First-principles data

With r2SCAN+rVV10 shifted to the HSE06 gap, we obtain for C2H4LiN5O6 (C2/c, monoclinic) a n∞ of 1.75, an optical dielectric constant of 3.06, an index of refraction at 589 nm of 1.81, a static electronic birefringence of 0.438, a birefringence value (Δn) at λ = 589 nm of 0.507 and a reciprocal dispersive power of 17.
With r2SCAN+U shifted to the HSE06 gap, we obtain for UHg3Te2Br6 (C2/m, monoclinic) a n∞ of 2.29, an optical dielectric constant of 5.26, an index of refraction at 589 nm of 2.48, a static electronic birefringence of 0.410, a birefringence value (Δn) at λ = 589 nm of 0.535 and an E_onset (direct absorption, α = 1/μm) of 2.84 eV.